DFT results

Crystal; Space group; System; Theory; Electron work function [eV]
GaFe₆ (010) surface; C2/m; -; r2SCAN meta-GGA; 4.70
HfScSi₂ (110) surface; Amm2; -; r2SCAN meta-GGA; 4.10
L10 PtFe (201) surface; -; -; r2SCAN meta-GGA; 4.55
L12 Pt₃V (110) surface; -; -; r2SCAN meta-GGA; 4.76
NiErGeSi₂ (131) surface; Cmmm; without spin polarization; r2SCAN meta-GGA; 4.08
Pd₅FeAs (112) surface; P4/mmm; -; r2SCAN meta-GGA; 4.91
ZnMnSb (001) surface; P2₁/m; -; r2SCAN meta-GGA; 4.26
B2 ZnAu (110) surface; Pm3̄m; -; r2SCAN meta-GGA; 4.84
SnMgGd (001) surface; I4/mmm; -; r2SCAN meta-GGA; 3.09
Hf3Nb2Ga3; P63/mcm; (11-22) surface; r2SCAN meta-GGA; 3.95
Th2OsSn; P21/m; (20-1) surface; r²SCAN+rVV10; 3.44
SrAu3Ga4; P4/mmm; (102) surface; r2SCAN meta-GGA; 3.91